First-principles data

r2SCAN-D4//ωB97X-D3(BJ) predicts that the pre-reaction complex of the gas-phase reaction Si(OCH3)3(CH2CH2CH3) + Si(OH)(NH2)3 → Si(NH2)3(OSi(OCH3)2(CH2CH2CH3)) + CH3OH (singlet; second reactant: a molecular model of a silanol on nitride; surface modeled: silicon nitride) (remark: not checked against measurements) has a 298 K enthalpy referenced to the isolated reactants of -35.0 kJ mol⁻¹.
ωB97M(2)//PBE0-D3(BJ) gives the gas-phase reaction Hf(NEt2)4 → HfH(NEt2)3 + EtN=CHMe (remark: not checked against measurements) a heat of reaction at 298 K (ΔH, negative if exothermic) of 165.5 kJ mol⁻¹.